Simulation summary

| compound | case | theory | Cl–H distance inside the group before the recoil kick [Å] | H-Cl distance at its nearest contact with the surface (before the kick) [Å] | total QTAIM charge of the group prior to recoil [e] | pre-recoil Bader charge Q_B of the Cl that receives the kick [e] |
|---|---|---|---|---|---|---|
| hydroxylated monoclinic HfO₂(1̄11) (2.3 terminal and 2.3 bridging OH per nm²) with 6.1 HCl per nm² added | recoil ejection of HCl from the surface, HCl kicked as a whole along the outward surface normal, no covalent bonds to the surface, Cl outermost, 1.31 nm² cell, 0 K | r²SCAN | 1.30 | 2.20 | -0.02 | -0.41 |